We ran r2SCAN on intermetallic Au₈In₂Al (C2/m) and found that its 450 nm reflectance is 66 %, its 550 nm reflectance is 75 %, its 633 nm reflectance is 81 % and its 650 nm reflectance is 81 %.
We ran r2SCAN on the hafnium titanium phosphide Hf₂TiP₂ (P4/mbm) and found that its 450 nm reflectance is 45 %, its 550 nm reflectance is 47 %, its 633 nm reflectance is 48 % and its 650 nm reflectance is 48 %.
When intermetallic SrLa₃Au₄ (P4/mmm) is calculated with r2SCAN, the 450 nm reflectance is 39 %, the 550 nm reflectance is 65 %, the 633 nm reflectance is 63 % and the 650 nm reflectance is 61 %.
We ran r2SCAN on intermetallic NbMnRuSn (F4̄3m) and found that its 450 nm reflectance is 52 %, its 550 nm reflectance is 51 %, its 633 nm reflectance is 50 % and its 650 nm reflectance is 50 %.
We ran r2SCAN on the lanthanum silver gallium germanide LaAg₂GaGe (P4/nmm) and found that its 450 nm reflectance is 47 %, its 550 nm reflectance is 50 %, its 633 nm reflectance is 50 % and its 650 nm reflectance is 51 %.
When ScNi6P4 (P-6m2) is calculated with r2SCAN, the 450 nm reflectance is 43 %, the 550 nm reflectance is 42 %, the 633 nm reflectance is 47 % and the 650 nm reflectance is 48 %.
When the vanadium tungsten chromium boride VW₃Cr₂B₄ (Amm2) is calculated with r2SCAN, the 450 nm reflectance is 53 %, the 550 nm reflectance is 55 %, the 633 nm reflectance is 53 % and the 650 nm reflectance is 55 %.
We ran r2SCAN on Sr2Ag4InGa3 (P-4m2) and found that its 450 nm reflectance is 65 %, its 550 nm reflectance is 74 %, its 633 nm reflectance is 74 % and its 650 nm reflectance is 75 %.
When the calcium gold gallium germanide Ca₂Au₄Ga₃Ge (P4̄m2) is calculated with r2SCAN, the 450 nm reflectance is 60 %, the 550 nm reflectance is 67 %, the 633 nm reflectance is 71 % and the 650 nm reflectance is 72 %.
We ran r2SCAN on intermetallic Mg₅In₆ (C2/m) and found that its 450 nm reflectance is 86 %, its 550 nm reflectance is 84 %, its 633 nm reflectance is 84 % and its 650 nm reflectance is 83 %.
We ran r2SCAN on intermetallic Ca₂YMg₅ (I4/mmm) and found that its 450 nm reflectance is 58 %, its 550 nm reflectance is 63 %, its 633 nm reflectance is 65 % and its 650 nm reflectance is 65 %.
When intermetallic Ca₂Ag₄Zn₅ (Fmmm) is calculated with r2SCAN, the 450 nm reflectance is 64 %, the 550 nm reflectance is 68 %, the 633 nm reflectance is 69 % and the 650 nm reflectance is 69 %.
When Sc₄InC₂As (P6̄m2) is calculated with r2SCAN, the 450 nm reflectance is 42 %, the 550 nm reflectance is 49 %, the 633 nm reflectance is 53 % and the 650 nm reflectance is 53 %.
We ran r2SCAN on intermetallic Mg₆Ag₁₀In (P3̄1m) and found that its 450 nm reflectance is 79 %, its 550 nm reflectance is 72 %, its 633 nm reflectance is 74 % and its 650 nm reflectance is 75 %.
We ran r2SCAN on ErPt2Si (Pnma) and found that its 450 nm reflectance is 48 %, its 550 nm reflectance is 49 %, its 633 nm reflectance is 51 % and its 650 nm reflectance is 50 %.
We ran r2SCAN on Rh₃BSb (P1̄) and found that its 450 nm reflectance is 48 %, its 550 nm reflectance is 52 %, its 633 nm reflectance is 55 % and its 650 nm reflectance is 56 %.
We ran r2SCAN on intermetallic Sc₆AuZn₅ (Cmmm) and found that its 450 nm reflectance is 44 %, its 550 nm reflectance is 47 %, its 633 nm reflectance is 48 % and its 650 nm reflectance is 49 %.
When CaMg14Al (Amm2) is calculated with r2SCAN, the 450 nm reflectance is 87 %, the 550 nm reflectance is 88 %, the 633 nm reflectance is 88 % and the 650 nm reflectance is 88 %.
We ran r2SCAN on intermetallic In₇Sn₃Bi₂ (P2/m) and found that its 450 nm reflectance is 83 %, its 550 nm reflectance is 84 %, its 633 nm reflectance is 84 % and its 650 nm reflectance is 84 %.
When the zirconium nickel arsenide Zr₃Ni₇As₄ (C2/m) is calculated with r2SCAN, the 450 nm reflectance is 48 %, the 550 nm reflectance is 49 %, the 633 nm reflectance is 51 % and the 650 nm reflectance is 51 %.
When Nb4InC2P (P-6m2) is calculated with r2SCAN, the 450 nm reflectance is 49 %, the 550 nm reflectance is 51 %, the 633 nm reflectance is 47 % and the 650 nm reflectance is 47 %.
When Sc₃RhIn₂GaGe₂ (Amm2) is calculated with r2SCAN, the 450 nm reflectance is 52 %, the 550 nm reflectance is 49 %, the 633 nm reflectance is 48 % and the 650 nm reflectance is 49 %.
When the barium copper magnesium sulfide BaCuMg₂S₄ (Cmcm) is calculated with r2SCAN, the 450 nm reflectance is 14 %, the 550 nm reflectance is 10 %, the 633 nm reflectance is 12 % and the 650 nm reflectance is 13 %.
When intermetallic HfTiRu (Imma) is calculated with r2SCAN, the 450 nm reflectance is 54 %, the 550 nm reflectance is 56 %, the 633 nm reflectance is 58 % and the 650 nm reflectance is 58 %.